Simulation summary

Formula	Space group	Method	Result
Ca2MgAs2	Cmc21	r²SCAN+rVV10 shifted to the HSE06 gap	a-axis refractive index at 589 nm 3.19; refractive index n along [010] at λ = 589 nm 3.21; n$_c$(589 nm) 3.18
PoCl$_3$F	C2/m, No. 12	r²SCAN shifted to the HSE06 gap + spin-orbit coupling	refractive index at 589 nm for light polarized at 30° to a 2.03; principal refractive index at 589 nm (axis inclined 56° to c) 2.11; refractive index n along [010] at λ = 589 nm 2.52
K$_3$Ce$_3$HfS$_8$	R-3m, No. 166	r²SCAN+rVV10 shifted to the HSE06 gap	ordinary-ray index of refraction at a wavelength of 589 nm 2.16; n$_c$(589 nm) 1.98
C$_4$H$_{14}$Br$_2$N$_2$	P2$_1$/c, No. 14	r²SCAN+rVV10 shifted to the HSE06 gap	refractive index at 589 nm for light polarized at 15° to a 1.66; refractive index n along [010] at λ = 589 nm 1.67; principal refractive index at 589 nm (axis inclined 12° to c) 1.69
LiPb2US5	Cmc21	r²SCAN+rVV10 shifted to the HSE06 gap	a-axis refractive index at 589 nm 3.35; refractive index n along [010] at λ = 589 nm 3.35; n$_c$(589 nm) 2.95
C$_4$H$_6$N$_4$O$_4$	P-1, No. 2	r²SCAN+rVV10 shifted to the HSE06 gap	refractive index at 589 nm for light polarized almost perpendicular to the bc plane 1.44; refractive index n at 22° from [010] (λ = 589 nm) 1.84; principal refractive index at 589 nm (axis inclined 38° to c) 2.01
Cs$_2$GeO$_2$S	C2/m, No. 12	r²SCAN+rVV10 shifted to the HSE06 gap	refractive index n along [010] at λ = 589 nm 1.75; 589 nm index of refraction with vibration direction nearly normal to (001) 1.80; refractive index at 589 nm for light polarized at 8° to a 1.90
NaAuThTe$_3$	Cmcm, No. 63	r²SCAN+rVV10 shifted to the HSE06 gap	a-axis refractive index at 589 nm 3.83; refractive index n along [010] at λ = 589 nm 3.41; n$_c$(589 nm) 3.67
RbKCd$_3$O$_4$	Cm, No. 8	r²SCAN shifted to the HSE06 gap	refractive index n along [010] at λ = 589 nm 2.19; refractive index at 589 nm for light polarized almost perpendicular to the bc plane 2.25; principal refractive index at 589 nm (axis inclined 3° to c) 2.30
C$_{18}$H$_{10}$S$_2$	P2$_1$/c, No. 14	r²SCAN+rVV10 shifted to the HSE06 gap	principal refractive index at 589 nm (axis inclined 56° to c) 1.77; refractive index n along [010] at λ = 589 nm 2.12; refractive index at 589 nm for light polarized at 25° to a 2.65
Rb$_3$Sr$_2$PaO$_6$	C2/m, No. 12	r²SCAN shifted to the HSE06 gap	RI (λ = 589 nm, ⊥ ab plane) 1.79; refractive index n along [010] at λ = 589 nm 1.83; a-axis refractive index at 589 nm 1.83
BeB$_2$H$_6$	Ibam, No. 72	r²SCAN+rVV10 shifted to the HSE06 gap	a-axis refractive index at 589 nm 1.64; refractive index n along [010] at λ = 589 nm 1.69; n$_c$(589 nm) 1.79
OsSi$_4$As$_4$	P1, No. 1	r²SCAN shifted to the HSE06 gap	principal refractive index at 589 nm (axis inclined 24° to c) 4.02; refractive index n at 20° from [010] (λ = 589 nm) 4.11; refractive index at 589 nm for light polarized at 39° to a 4.23
HfP$_2$S$_6$	P4$_2$/m, No. 84	r²SCAN shifted to the HSE06 gap	ordinary-ray index of refraction at a wavelength of 589 nm 2.48; n$_c$(589 nm) 2.72
C9H7ClN2	P-1	r²SCAN+rVV10 shifted to the HSE06 gap	index of refraction at 589 nm for light polarized almost perpendicular to the ac-plane 1.56; refractive index at 589 nm for light polarized at 15° to a 1.95; principal refractive index at 589 nm (axis inclined 32° to c) 2.36
Cd3O2F2	P21/c	r²SCAN shifted to the HSE06 gap	principal refractive index at 589 nm (axis inclined 44° to c) 1.90; refractive index n along [010] at λ = 589 nm 1.93; refractive index at 589 nm for light polarized at 15° to a 1.95
Bi$_4$Te$_3$Se$_3$	R3m, No. 160	r²SCAN+rVV10 shifted to the HSE06 gap	ordinary-ray index of refraction at a wavelength of 589 nm 6.83; n$_c$(589 nm) 5.54
AgB2PO6	C2/c	r²SCAN+rVV10 shifted to the HSE06 gap	refractive index at 589 nm for light polarized at 35° to a 1.70; refractive index n along [010] at λ = 589 nm 1.71; principal refractive index at 589 nm (axis inclined 14° to c) 1.75
CaCuCl$_3$	C2/c, No. 15	r²SCAN+rVV10 shifted to the HSE06 gap	index of refraction for 589 nm light polarized perpendicular to the bc-plane 1.79; refractive index n along [010] at λ = 589 nm 1.82; n$_c$(589 nm) 1.84
C$_6$H$_6$BrClKNO$_3$S	P2$_1$/c, No. 14	r²SCAN+rVV10 shifted to the HSE06 gap	589 nm index of refraction with vibration direction nearly normal to (001) 1.75; refractive index n along [010] at λ = 589 nm 1.77; refractive index at 589 nm for light polarized at 3° to a 1.89
CsKTl$_2$I$_4$	P2/m, No. 10	r²SCAN+rVV10 shifted to the HSE06 gap	refractive index at 589 nm for light polarized almost perpendicular to the bc plane 2.06; refractive index n along [010] at λ = 589 nm 2.08; principal refractive index at 589 nm (axis inclined 3° to c) 2.09
K$_3$Rh$_3$NpS$_8$	R-3m, No. 166	r²SCAN shifted to the HSE06 gap	ordinary-ray index of refraction at a wavelength of 589 nm 3.16; n$_c$(589 nm) 2.55
SrEu(OH)2Br2	Cm	r²SCAN shifted to the HSE06 gap	589 nm index of refraction with vibration direction nearly normal to (001) 1.78; refractive index at 589 nm for light polarized at 7° to a 1.80; refractive index n along [010] at λ = 589 nm 1.83
CsTl2TiBr6	C2/m	r²SCAN+U+rVV10 shifted to the HSE06 gap	principal refractive index at 589 nm (axis inclined 29° to c) 1.99; refractive index n along [010] at λ = 589 nm 2.00; refractive index at 589 nm for light polarized at 52° to a 2.04
C$_{13}$H$_{12}$N$_2$O$_4$S$_2$	P-1, No. 2	r²SCAN+rVV10 shifted to the HSE06 gap	principal refractive index at 589 nm (axis inclined 33° to c) 1.64; refractive index at 589 nm for light polarized at 58° to a 1.91; refractive index n at 19° from [010] (λ = 589 nm) 2.03
WMo$_3$Se$_8$	P-6m2, No. 187	r²SCAN+rVV10 shifted to the HSE06 gap	ordinary-ray index of refraction at a wavelength of 589 nm 4.73; n$_c$(589 nm) 3.39
MgGeSiO$_5$	C2/c, No. 15	r²SCAN shifted to the HSE06 gap	refractive index at 589 nm for light polarized at 42° to a 1.69; principal refractive index at 589 nm (axis inclined 14° to c) 1.70; refractive index n along [010] at λ = 589 nm 1.71
Ag$_3$TaI$_2$F$_6$	C2/m, No. 12	r²SCAN shifted to the HSE06 gap	refractive index at 589 nm for light polarized at 35° to a 1.86; refractive index n along [010] at λ = 589 nm 1.92; principal refractive index at 589 nm (axis inclined 38° to c) 2.00
C$_{12}$H$_{36}$AgBiI$_{12}$N$_4$	P-1, No. 2	r²SCAN shifted to the HSE06 gap + spin-orbit coupling	principal refractive index at 589 nm (axis inclined 25° to c) 2.29; refractive index at 589 nm for light polarized at 35° to a 2.44; refractive index n at 30° from [010] (λ = 589 nm) 2.57
V$_4$O$_3$F$_9$	P1, No. 1	r²SCAN+U shifted to the HSE06 gap	refractive index at 589 nm for light polarized at 46° to a 1.71; principal refractive index at 589 nm (axis inclined 33° to c) 2.00; refractive index at 589 nm for light polarized at 44° to a 2.45
Ac$_3$O$_4$At	P4/mmm, No. 123	r²SCAN shifted to the HSE06 gap + spin-orbit coupling	ordinary-ray index of refraction at a wavelength of 589 nm 2.21; n$_c$(589 nm) 2.10
Fr$_3$Rb(TeO$_3$)$_2$	P-3m1, No. 164	r²SCAN+rVV10 shifted to the HSE06 gap	ordinary-ray index of refraction at a wavelength of 589 nm 1.83; n$_c$(589 nm) 1.76